DFT results

Q: What does the study of a defect (r2SCAN, against HSE06's band edges) give for a N interstitial in rhombohedral HgCdSeS in R3m?
A: The E_form (mid-gap Fermi level, growth conditions favoring the defect) is 4.25 eV and the interstitial formation energy at mid-gap (elemental reference) is 3.22 eV.

Q: What does r2SCAN+rVV10 give for Ge2Te3 in C2/m?
A: The enthalpy of formation is 0.00 eV per atom.

Q: What does DFT (r2SCAN) give for the (100) face of cubic bismuth palladium selenide (BiPdSe) in P213?
A: The r²SCAN adsorption energy E_ads of molecularly adsorbed H2S is -0.35 eV.

Task: estimate the G₀W₀@r2SCAN, before the exciton result for 2H-BaNiO3 in P63/mmc.
Answer: calculated fundamental gap from G0W0 without electron–hole interaction 2.91 eV